Crystal & Symmetry & Functional & Remark & Formation energy per atom [eV/atom] \\
\hline
HfTaCSb & P6$_{3}$mc, #186 & HSE06 & - & -0.67 \\
tungsten aluminum silicide (W$_{2}$AlSi$_{3}$) & P4mm, #99 & LDA & - & -0.36 \\
TaPt$_{2}$S$_{3}$Te$_{2}$Se & Cm, #8 & mBEEF & doubtful: it includes the strain energy of another functional's geometry & -0.46 \\
IrCuAl$_{2}$ intermetallic & Fm$\bar{3}$m, #225 & vdW-DF3-opt2 & - & -0.57 \\